Q: What does DFT-PBEsol give for diffusion of the Co self-interstitial along the Σ3 (112)[1-10] symmetric tilt grain boundary in fluorite CoSi2 (remark: not checked against measurements; a path might leave an antisite behind)?
A: The migration barrier along [11-1] is 3.11 eV.

Q: What does RPBE on r2SCAN geometries give for Ru_i migration in hexagonal C2SiTi3 in P63/mmc (remark: not checked against measurements)?
A: The barrier to migration parallel to the (001) plane is 0.86 eV, the upper bound on the migration barrier for three-dimensional diffusion is 7.98 eV and the formation energy of the highest transition state for Ru migration, referenced to bulk Ru is 1.54 eV.

Task: estimate the DFT-PBEsol result for He migration by the interstitial mechanism in W in Im-3m (path: the lowest for long-range travel).
Answer: migration barrier 0.08 eV

Task: estimate the HSE06 on r2SCAN geometries result for Ti vacancy hopping in tetragonal CNTi2 in I41/amd (ordered alloy, self-diffusion of a constituent element) (remark: not checked against measurements; a hybrid on so coarse a k-mesh is unreliable in a metal; activation energies built on it missed their lab check).
Answer: 3D migration barrier 4.58 eV

Task: estimate the DFT-r2SCAN result for vacancy-assisted Ti migration in hexagonal Zr in P63/mmc (on the Zr sublattice, in a pair with one Zr vacancy) (remark: not checked against measurements).
Answer: barrier to migration parallel to the (001) plane 0.82 eV, upper bound on the migration barrier for three-dimensional diffusion 0.87 eV, highest transition-state energy among the impurity hops, referenced to the ground-state impurity–vacancy complex 0.82 eV and binding energy of the solute–vacancy pair (positive values mean binding) 0.02 eV

Q: What does DFT-r2SCAN give for the Hf vacancy on Si-terminated C49 HfSi2(021) (ideal cut) (remark: this method missed its lab check on pure metals' adatoms; its lowest form is Si vacancy plus Hf vacancy plus Si adatom; a lower path may exist; a lower form of the defect may exist; another, rearranged cut of this plane is lower; this ideal face wouldn't be stable in equilibrium)?
A: The migration barrier along [100] is 2.94 eV, the effective diffusion barrier along [100], formation energy plus migration barrier, stoichiometric crystal at 300 °C is 3.92 eV, the migration barrier along [100] relative to the lowest metastable state on the path is 2.23 eV, the E_saddle (along [100], relative to the unreconstructed defect) is 2.65 eV, the migration barrier across [100] is 3.49 eV and the Q⊥ (E_f + Em) for diffusion perpendicular to [100], stoichiometric crystal at 300 °C is 4.48 eV.

Task: estimate the RPBE on r2SCAN geometries result for Si_i migration in tetragonal TiAlN2 (titanium aluminum nitride) in I41/amd (alloy with an ordered atomic arrangement) (remark: not checked against measurements; a lower, disordered structure isn't counted).
Answer: migration energy along [100] 1.20 eV, 3D migration barrier 1.25 eV and formation energy of the highest transition state for Si migration, referenced to bulk Si 9.79 eV

Task: estimate the DFT-r2SCAN result for interstitial Nb in NbSi2 in P6222 (remark: this method missed its lab check on diffusion in compounds).
Answer: Em along c 1.05 eV and defect formation energy plus migration barrier along the c axis, stoichiometric crystal at 300 °C 6.92 eV

Task: estimate the DFT-r2SCAN result for Cu_i migration in trigonal Nb2N (niobium nitride) in P-31m (remark: not checked against measurements).
Answer: barrier to migration parallel to the (001) plane 1.44 eV, upper bound on the migration barrier for three-dimensional diffusion 2.75 eV and formation energy of the highest transition state for Cu migration, referenced to bulk Cu 5.49 eV

Task: estimate the optB86b-vdW on r2SCAN geometries result for Co_i migration in cubic Ta in Im-3m (remark: not checked against measurements; activation energies built on it missed their lab check).
Answer: 3D migration barrier 0.04 eV

Task: estimate the PBEsol on r2SCAN geometries result for vacancy-assisted Ru migration in cubic HfN (hafnium nitride) in Fm-3m (on the N sublattice, in a pair with one N vacancy) (remark: not checked against measurements; activation energies built on it missed their lab check).
Answer: 3D migration barrier 3.15 eV and highest transition-state energy among the impurity hops, referenced to the ground-state impurity–vacancy complex 1.98 eV

Q: What does RPBE give for the surface vacancy V_Al on L1_2-structured Zr3Al(100) with a mixed Al–Zr top layer (surface atoms repositioned to the most stable arrangement identified in the cell of the ideal termination) (remark: the same calculation in r2SCAN missed its lab check on pure metals' adatoms; uses lower magnetic states in which it wasn't relaxed)?
A: The migration barrier is 1.68 eV and the E_f + Em, stoichiometric, 300 °C is 2.65 eV.

Task: estimate the DFT-PBEsol result for the Zr vacancy on Si/Zr-terminated CrB-type ZrSi(001) (ideal cut) (remark: the same calculation in r2SCAN missed its lab check on pure metals' adatoms; a lower path may exist; uses lower magnetic states in which it wasn't relaxed; this ideal face wouldn't be stable in equilibrium).
Answer: migration barrier across [100] 4.05 eV and Q⊥ (E_f + Em) for diffusion perpendicular to [100], stoichiometric crystal at 300 °C 4.77 eV

Q: What does DFT-r2SCAN give for the Ni vacancy on Al-terminated D513 Ni2Al3(0001) (unreconstructed, termination with the lowest surface energy) (remark: this method missed its lab check on pure metals' adatoms; this ideal face wouldn't be stable in equilibrium)?
A: The migration barrier is 2.21 eV and the E_f + Em, stoichiometric, 300 °C is 2.66 eV.

Task: estimate the DFT-r2SCAN result for vacancy-assisted Ta migration in cubic NiAl intermetallic in Pm-3m (on the Al sublattice, in a pair with one Al vacancy) (remark: not checked against measurements; an upper bound; activation energies built on it missed their lab check).
Answer: 3D migration barrier 2.14 eV and highest transition-state energy among the impurity hops, referenced to the ground-state impurity–vacancy complex 2.08 eV

Q: What does RPBE give for diffusion of the Sc self-interstitial along the coincidence interface of Al3Sc(111) with Ti-terminated TiN(111) (commensurate 1:4 interface supercell, rotated 0°, TiN strained -3.4%/-3.4%) (remark: the same calculation in r2SCAN missed its lab check; an idealized interface; a path might leave an antisite behind; may depend on the cell's width)?
A: The migration barrier along [10-1] is 0.91 eV and the migration barrier along [-12-1] is 0.91 eV.

Task: estimate the DFT-PBEsol result for Zn_i migration in GaN (gallium nitride) (path: the lowest for long-range travel within one plane, charge +2) (remark: not checked against measurements).
Answer: migration barrier 1.01 eV

Q: What does HSE06 on r2SCAN geometries give for vacancy-assisted Cu migration in hexagonal Ta2AlC (tantalum aluminum carbide) in P63/mmc (on the Al sublattice, in a pair with one Al vacancy) (remark: not checked against measurements; a hybrid on so coarse a k-mesh is unreliable in a metal; activation energies built on it missed their lab check)?
A: The barrier to migration parallel to the (001) plane is 0.71 eV.

Task: estimate the RPBE result for the copper vacancy at the aluminum/copper-terminated (20-1) face of CuAl in the C2/m structure (ideal cut, cell with β = 125°) (remark: the same calculation in r2SCAN missed its lab check on pure metals' adatoms; a lower path may exist; a lower form of the defect may exist; another, rearranged cut of this plane is lower; this ideal face wouldn't be stable in equilibrium).
Answer: migration barrier along [0-10] 1.04 eV, effective diffusion barrier along [0-10], formation energy plus migration barrier, stoichiometric crystal at 300 °C 1.29 eV, migration barrier across [0-10] 1.17 eV and Q⊥ (E_f + Em) for diffusion perpendicular to [0-10], stoichiometric crystal at 300 °C 1.42 eV

Q: What does DFT-PBEsol give for N migration by the interstitial mechanism in zinc-blende GaP in F-43m (path: the lowest for long-range travel, charge -1) (remark: not checked against measurements)?
A: The migration barrier is 1.64 eV, the pressure derivative of the migration barrier, dE_m/dP is 1.5 Å^3, the strain derivative of the migration barrier for biaxial strain in the (001) plane (tensile positive), minimum over orientations is -29 meV/%, the strain derivative of the migration barrier for biaxial strain in the (001) plane (tensile positive), maximum over orientations is 32 meV/%, the smallest signed change in migration barrier per unit tensile strain over all orientations, uniaxial stress along [110] is -23 meV/% and the maximum strain derivative of the migration barrier over orientations, uniaxial stress along [110] (tensile strain positive) is 54 meV/%.

Task: estimate the DFT-HSE06 result for K_i migration in bixbyite In2O3 in Ia-3 (path: the lowest for long-range travel, charge +1) (remark: not checked against measurements).
Answer: migration barrier 1.83 eV

Q: What does PBEsol on r2SCAN geometries give for Nb vacancy hopping in cubic Nb in Im-3m (matrix self-diffusion) (remark: not checked against measurements)?
A: The 3D migration barrier is 0.57 eV.

Q: What does RPBE on r2SCAN geometries give for vacancy-assisted Pt migration in tetragonal MoSi2 (molybdenum silicide) in I4/mmm (on the Si sublattice, in a pair with one Si vacancy) (remark: not checked against measurements; an upper bound; activation energies built on it missed their lab check)?
A: The barrier to migration parallel to the (001) plane is 0.86 eV, the upper bound on the migration barrier for three-dimensional diffusion is 2.67 eV and the highest transition-state energy among the impurity hops, referenced to the ground-state impurity–vacancy complex is 0.30 eV.

Q: What does HSE06 on r2SCAN geometries give for vacancy-assisted Al migration in trigonal Ta2N (tantalum nitride) in P-31m (on the Ta sublattice, in a pair with one Ta vacancy) (remark: not checked against measurements; a hybrid on so coarse a k-mesh is unreliable in a metal; activation energies built on it missed their lab check)?
A: The barrier to migration parallel to the (001) plane is 3.72 eV.

Q: What does RPBE give for the Mo adatom on Al/Mo-terminated A15 Mo3Al(211) (unreconstructed, termination with the lowest surface energy) (remark: the same calculation in r2SCAN missed its lab check on pure metals' adatoms; this ideal face wouldn't be stable in equilibrium)?
A: The migration barrier along [01-1] is 1.42 eV, the effective diffusion barrier along [01-1], formation energy plus migration barrier, stoichiometric crystal at 300 °C is 1.85 eV, the migration barrier across [01-1] is 1.27 eV, the Q⊥ (E_f + Em) for diffusion perpendicular to [01-1], stoichiometric crystal at 300 °C is 1.70 eV and the hopping barrier across [01-1] measured from the deepest metastable state on the hop path is 0.70 eV.

Task: estimate the RPBE result for a missing silicon atom on the C49 ZrSi2(001) surface terminated by both silicon and zirconium (ideal bulk termination) (remark: the same calculation in r2SCAN missed its lab check on pure metals' adatoms; a lower path may exist; this ideal face wouldn't be stable in equilibrium).
Answer: migration barrier across [100] 2.30 eV and Q⊥ (E_f + Em) for diffusion perpendicular to [100], stoichiometric crystal at 300 °C 3.14 eV

Task: estimate the DFT-r2SCAN result for vacancy-assisted Ti migration in hexagonal TaSi2 (tantalum silicide) in P6222 (on the Ta sublattice, in a pair with one Ta vacancy) (remark: not checked against measurements; an upper bound; activation energies built on it missed their lab check).
Answer: migration energy along [001] 5.69 eV, upper bound on the migration barrier for three-dimensional diffusion 5.73 eV and highest transition-state energy among the impurity hops, referenced to the ground-state impurity–vacancy complex 4.59 eV

Q: What does RPBE give for diffusion of the P_Si-V_Si complex in CaF2-type NiSi2 (path: the lowest for long-range travel) (remark: not checked against measurements)?
A: The migration barrier is 1.27 eV, the pressure derivative of the migration barrier, dE_m/dP is 2.5 Å^3, the strain derivative of the migration barrier for biaxial strain in the (001) plane (tensile positive), minimum over orientations is -41 meV/%, the strain derivative of the migration barrier for biaxial strain in the (001) plane (tensile positive), maximum over orientations is 15 meV/%, the smallest signed change in migration barrier per unit tensile strain over all orientations, uniaxial stress along [100] is -20 meV/% and the maximum strain derivative of the migration barrier over orientations, uniaxial stress along [100] (tensile strain positive) is 13 meV/%.

Task: estimate the RPBE result for the Sc vacancy in cubic Al3Sc intermetallic in Pm-3m (remark: the same calculation in r2SCAN missed its lab check on diffusion in compounds; a lower path may exist).
Answer: migration barrier 3.24 eV and sum of defect formation energy and migration barrier, stoichiometric crystal at 300 °C 4.32 eV

Q: What does DFT-PBEsol give for Zr migration by the vacancy mechanism in Rh in Fm-3m (path: the lowest for long-range travel, on Rh's site, paired with a vacancy of Rh)?
A: The migration barrier is 2.05 eV.

Q: What does DFT-r2SCAN give for diffusion of the pair of substitutional S and a vacancy on Si sites along the (114)[1-10] symmetric tilt grain boundary in C11b WSi2 (remark: not checked against measurements)?
A: The migration barrier along [1-10] is 1.93 eV, the migration barrier along [22-1] is 3.56 eV, the minimum migration barrier over directions, relative to the bulk value is 0.65 eV and the migration barrier in the easiest direction minus the bulk's, plus the segregation energy is -2.08 eV.

Q: What does DFT-r2SCAN give for the Al vacancy in orthorhombic Ni5Al3 intermetallic in Cmmm (a < b setting) (remark: this method missed its lab check on diffusion in compounds)?
A: The migration barrier along b is 2.15 eV, the b-axis diffusion activation energy, E_f + Em, stoichiometric crystal at 300 °C is 3.68 eV, the Em along c is 1.43 eV and the defect formation energy plus migration barrier along the c axis, stoichiometric crystal at 300 °C is 2.96 eV.